Computed values

According to r2SCAN meta-GGA, CoAl in Pm-3m, cubic (under a constant hydrostatic pressure of 4 GPa, in tension along [100], other stresses relaxed, stress and strain counted from the hydrostatic state) (remark: run without spin, though a magnetic state lies lower at the highest stress; past the first instability in r2SCAN) has a volume change at 42.5% tensile strain of 15.3 %, a volume change at 45% tensile strain of 16.6 %, a volume change at 47.5% tensile strain of 18.1 %, a volume change at 50% tensile strain of 19.4 %, a volume change at 52.5% tensile strain of 20.9 % and a volume change at 55% tensile strain of 22.2 %.
According to r2SCAN meta-GGA, an ordered substitutional alloy with Ca occupying 1/16 of the Cu sites in Cu in Fm-3m, cubic (neutral Cu15Ca cell of symmetry Im-3m, in tension along [110], other stresses relaxed) has a volume change at 1% tensile strain of 0.3 %, a volume change at 2.5% tensile strain of 0.6 %, a volume change at 3.8% tensile strain of 0.9 %, a volume change at 4.4% tensile strain of 1.0 %, a volume change at 5% tensile strain of 1.1 % and a volume change at 6.1% tensile strain of 1.2 %.